First-principles data

tetragonal YNbO4 in I41/a, +2.4% biaxial strain in the (001) plane by PBEsol -> energy relative to the unstrained structure 13.80 meV atom⁻¹, mean in-plane stress (negative in compression) 7.195 GPa
SnNb₂O₆ in C2/c, No. 15, -3% biaxial strain in the (001) plane by r²SCAN -> energy relative to the unstrained structure 17.59 meV atom⁻¹, mean in-plane stress (negative in compression) -7.422 GPa